{"compound": "slab model of the monoclinic HfO2 (010) surface (P21/c, free-standing, 7 cation layers)", "system": "nothing adsorbed on either face", "method": "HSE06 on r2SCAN+rVV10 geometries", "remark": "not checked against measurements; the k-mesh can miss a band edge", "electron affinity (EA) based on the bulk conduction band edge, averaged over the top and bottom surfaces [eV]": 3.36}
{"compound": "a free-standing (-111) film of 5 cation layers cut from monoclinic (P21/c) ZrO2", "system": "with 4 × (O replaced by NH) on each face per 44 Å² cell", "method": "r2SCAN+rVV10", "remark": "not checked against measurements; sensitive to the arrangement of H; the k-mesh can miss a band edge", "electron affinity (EA) based on the bulk conduction band edge, averaged over the top and bottom surfaces [eV]": 1.30}
{"compound": "unsupported (100) slab of rutile TiO2 (space group P42/mnm) containing 6 cation layers", "system": "double-sided adsorption, 3 H2O per side per (2×2) cell of 54 Å²", "method": "one-shot HSE06 on r2SCAN+rVV10 orbitals and geometries", "remark": "not checked against measurements; sensitive to the arrangement of H; one-shot gaps come out too wide in this compound; the k-mesh can miss a band edge", "Eea averaged over the two sides [eV]": 3.25, "theoretical band gap Eg (counting any surface states) [eV]": 4.13}
{"compound": "slab model of the monoclinic Hf0.5Zr0.5O2 (-101) surface (P21/c, free-standing, 8 cation layers)", "system": "alternate-plane Hf/Zr ordering, ε_biaxial = -3%, bare surfaces", "method": "r2SCAN+rVV10", "remark": "not checked against measurements; the k-mesh can miss a band edge", "electron affinity (EA) based on the bulk conduction band edge, averaged over the top and bottom surfaces [eV]": 2.64}
{"compound": "unsupported MgO(110) film (NaCl structure, Fm-3m, 10 cation layers)", "system": "2×2 cell, with 1 × (O replaced by 2 Cl) on each face per 50 Å² cell", "method": "r2SCAN+rVV10", "remark": "not checked against measurements; the k-mesh can miss a band edge", "electron affinity (EA) based on the bulk conduction band edge, averaged over the top and bottom surfaces [eV]": 1.33}
{"compound": "freestanding 6-cation-layer (100) slab cleaved from bulk C2/m β-Ga2O3", "system": "Miller indices referred to a 12.2 × 3.0 × 5.8 Å cell, 2×1 surface cell, 2 HCl adsorbed per 35 Å² cell on each surface", "method": "one-shot HSE06 on r2SCAN+rVV10 orbitals and geometries", "remark": "not checked against measurements; sensitive to the arrangement of H; the k-mesh can miss a band edge", "electron affinity (EA) based on the bulk conduction band edge, averaged over the top and bottom surfaces [eV]": 4.63}
{"compound": "substrate-free film with 5 layers of cations cut parallel to (010) from a theta-phase Al2O3 crystal (C2/m)", "system": "indices in the a, b, c = 11.8, 2.9, 5.6 Å setting, adsorbate-free", "method": "r2SCAN+rVV10", "remark": "not checked against measurements; it may have no barrier to the lower form; only metastable; the k-mesh can miss a band edge", "EEA from the bulk CB edge on the high-vacuum-level side of the film [eV]": 2.75, "electron affinity (EA) based on the bulk conduction band edge, on the side where the vacuum level is lower [eV]": 1.82}
{"compound": "unsupported (110) slab of rutile SnO2 (space group P42/mnm) containing 5 cation layers", "system": "nothing adsorbed on either face", "method": "r2SCAN+rVV10", "remark": "not checked against measurements; the k-mesh can miss a band edge", "electron affinity (EA) based on the bulk conduction band edge, averaged over the top and bottom surfaces [eV]": 6.43}